DFT results

We ran r²SCAN+rVV10 on a gain peak (mostly the symmetric P-H stretch of PH2 bonded to Si) in the infrared difference spectrum (after less before, reacting groups only, field normal to the surface, 20 cm-1 line width) of the step PH3(g) → PH2* + H* (at two neighbouring top atoms (bare Si and bare Si)) on otherwise hydrogen-terminated Si(111) surface (in-plane cell area of 1.2 nm²) (remark: not checked against measurements; the product may have lower forms) and found that its IR intensity gained per cell (single-line equivalent at equal height) is 2.6 km/mol.
We ran r²SCAN+rVV10 on a gain peak (mostly the O-H stretch of OH bonded to Si) in the infrared difference spectrum (after less before, reacting groups only, field normal to the surface, 20 cm-1 line width) of the step O-H* + HfCl4 → O-HfCl3* + HCl on α-quartz SiO2(10-10), vicinal silanol density 7.6 nm⁻² (in-plane cell area of 1.3 nm²) (remark: not checked against measurements; the product may have lower forms) and found that its IR intensity gained per cell (single-line equivalent at equal height) is 43 km/mol.